First-principles data

Calculations on CoRhTe6Zr [Cm, no. 8] with r²SCAN+rVV10 yield a volume per atom of 26.1 A^3/atom.